Calculated properties

monoclinic Mg3Au2Zn4 (C2/m), (010) surface, film thickness 6.4 Å by r2SCAN meta-GGA → surface energy γ 1.03 J/m²
MgPt4Pd4 (I4/mmm) by DFT (PBEsol) → atomic volume 14.8 Å³ per atom
monoclinic Ga8Te4SeS3 (Pm), Te-site Br (site 4 of 4), 1 out of 8 by r2SCAN+D3(BJ) → unit-cell edge length a 6.678 Å, b-axis length 3.858 Å, lattice constant c 16.38 Å, volumetric strain based on volume per atom -0.458 %
Ni3Sn (P63/mmc), Bi substituting for Sn, 1 in 6 by vdW-DF3-opt1 (remark: doubtful: the average over energy may be far from the value at the Fermi level itself, and can even change the other way) → electronic DOS in a window of about ±0.4 eV centered on the Fermi energy 0.824 states/eV per atom